Calculated properties

Within DD-r2SCAN + one-dimensional multiphonon theory with HSE06 coupling, a missing nitrogen atom (VN) in wurtzite gallium mononitride (space group P63mc) (μ_tot(q = +1) = 0 μB, μ_tot(q = 0) = 1 μB) (remark: from an extrapolated curve; other routes probably dominate; such values missed their lab check badly, and real capture can be far faster) is found to have a direct NMP electron capture cross section, 300 K, charge state +1 of 1e-15 cm².
a free-standing (100) film of 4 cation layers cut from polar orthorhombic (Pca21) HfO2 (polar axis c, with 2 H2O taken up on each face per 25 Å² cell) was studied in r2SCAN+rVV10 (remark: not checked against measurements), where its avg. cation Bader charge, cation layer no. 1 from surface, avg. of both faces equals 2.68 e and its avg. cation Bader charge, cation layer no. 2 from surface, avg. of both faces equals 2.66 e.
Within HISS, Al2O3/Al0.25Ga0.75N(0001) interface with a nearby nitrogen vacancy (1.5 Å into the Al0.25Ga0.75N from interface 1, the Ga face, (0001), of Al0.25Ga0.75N against Al2O3, at a site bonded to 1 Al + 3 Ga, Fermi level at the VBM of Al0.25Ga0.75N, against N2 molecules) (remark: one site in one model; the defect moves or rebonds away from this site; not checked against measurements) is found to have a formation energy (q = +1) of 0.15 eV.
An O atom (bonded to 2 Ga and 1 Zn; 3.44 Å from the defect) at an O vacancy holding two H (charge +2; as one H on metal and a hydroxyl; the missing O was bonded to 2 In, 1 Ga and 1 Zn; nearest metals Ga at 1.7 Å, Zn at 2.2 Å, In at 2.3 Å, In at 2.3 Å and In at 3.7 Å) in amorphous InGaZnO4 (cooled at 270 K/ps) was studied in r²SCAN (remark: such values missed their lab check; a learned potential made the glass), where its ¹⁷O quadrupole coupling constant (C_Q) equals 5.32 MHz and its asymmetry parameter of the nuclear quadrupole interaction equals 0.18.